HISS predicts that O_i near the Al$_{2}$O$_{3}$/GaN(0001) interface (3.8 Å into the amorphous Al2O3 from interface 1, the Ga face, (0001), of GaN against Al2O3, bonded to 2 Al + 1 Ga at charge 0, bonded to 2 Al + 1 Ga at charge -2) (remark: one site in one model; includes a wider rearrangement of the stack; the defect moves or rebonds away from this site; the same calculation in HSE06 missed its lab check) has an effective correlation energy U_eff at charge state -1 of -0.95 eV. r²SCAN gives an N vacancy near the interface of Al2SiO5 on GaN(0001) (1.5 Å into the GaN from interface 1, the Ga face, (0001), of GaN against Al2SiO5, at a site bonded to 4 Ga) (remark: one site in one model; the defect moves or rebonds away from this site; the same calculation in HSE06 missed its lab check) an effective correlation energy U_eff at charge state 0 of -0.56 eV.